Simulation summary

formula & case & functional & highest Hirshfeld spin population on one lone O on the central Mo & Hirshfeld spin population on each hydroxo ligand \\
\hline
gaseous MoO2(OH)2⁺ & doublet, cation of: dihydroxodioxomolybdenum & ωB97X-D3(BJ) & 0.90 & -0.01 \\